DFT results

| Formula | Case | Theory | Remark | Isotropic ³¹P hyperfine coupling a [MHz] | Axial ³¹P hyperfine coupling b (A∥ = a + 2b) [MHz] |
|---|---|---|---|---|---|
| 3C-GaP | Si_Ga-V_Ga pair, charge -1, spin 1/2, about C1 symmetry, nucleus: P with 3 Ga at 2.32 to 2.34 Å, 3.6 Å from the atom with the most spin | r2SCAN on HSE06 geometries | the isotropic part lacks core polarization | 182 | 26.8 |